* CH₃C(C)CH₂* + O* → CH₃C(C)CH* + OH* on Ru(0001): RPBE//rev-vdW-DF2 (remark: not checked against measurements) reaction energy with each species adsorbed separately 0.45 eV
* the reaction Zn(C2H5)2* + MoF6* → Zn(C2H5)2F* + MoF5* on Mo(110): rev-vdW-DF2 (remark: this method puts whole depositions too far uphill; an adsorbed state has a lower form, perhaps behind a barrier; a bond is so stretched that an adsorbate may be little more than its pieces) reaction energy with each species adsorbed separately -1.67 eV